DFT results

HfS$_{2}$ (hafnium disulfide) (space group I4$_{1}$/amd, #141) was studied in GLLB-SC, where its calculated direct gap E$_{g}$,dir equals 2.167 eV.
GeSiN$_{2}$O (space group Cm, #8) (-2.25% biaxial strain in the (100) plane) was studied in GW (G0W0 from PBEsol), where its calculated direct gap E$_{g}$,dir equals 6.492 eV.
tetragonal BaTiO3 (space group P4mm) (+1.8% shear strain between [110] and [001]) was studied in PBE0 (remark: doubtful: the cells may differ in a second way, such as a distortion that only some of them made, so their differences needn't come from the stated change), where its calculated direct gap E$_{g}$,dir equals 4.757 eV. As measured, unstrained BaTiO3 (tetragonal, P4mm) has a smallest direct gap of 3.13 eV (single crystal, 298 K, from k^2 extrapolation, optical absorption edge).
AlIn$_{2}$N$_{3}$ (space group Cmcm, #63) was studied in HSE06@PBE, where its calculated direct gap E$_{g}$,dir equals 1.542 eV.
chalcopyrite CuGaSe2 (space group I-42d) was studied in PBE+D3 (remark: doubtful: the gap is so narrow that the bands may be crossed or inverted), where its calculated direct gap E$_{g}$,dir equals 0.092 eV. When it is measured, the band gap is 1.67 eV (chalcopyrite).
Within PBE+D3(BJ), CdHgPBr (space group Pmm2, #25) is found to have a calculated direct gap E$_{g}$,dir of 1.149 eV.
Within HSE06@PBE, Cs2NaInF6 (space group Fm-3m) is found to have a calculated direct gap E$_{g}$,dir of 7.481 eV.
calcite-type scandium borate was studied in PBE0, where its calculated direct gap E$_{g}$,dir equals 6.973 eV.